DFT results

polar orthorhombic hafnium oxide in Pca2_1, Ti dopant on a Hf site adjacent to an Y dopant on a Hf site, charge 0, spin 1/2, about C1 symmetry, nucleus: O with 2 Hf at 2.13 to 2.25 Å, 1 Ti at 2.15 Å and 1 O at 2.25 Å, with the most spin; r2SCAN on HSE06 geometries (remark: a lower, rearranged state exists; the electron may be partly the host's own; in a test radical the isotropic part was over 25% off the all-electron value); isotropic ¹⁷O hyperfine coupling a -87.9 MHz; axial ¹⁷O hyperfine coupling b (A∥ = a + 2b) -87.2 MHz